Calculated properties

According to evGW@r²SCAN, ordered Cs₀.₅Rb₂.₅AuBr₂ in C2/m, #12 has a theoretical band gap of 6.00 eV.